Calculated properties

Vacancy-mediated migration of Ag in hexagonal Hf (P63/mmc) (Hf-site substitutional–vacancy pair, vacancy also on the Hf site) was studied in r²SCAN, where its local magnetic moment on Ag in the transition state equals 0 μ_B, its relaxation volume at the saddle point equals -14.3 Å³ and its minimum Ag-Hf distance at the transition state equals 2.78 Å.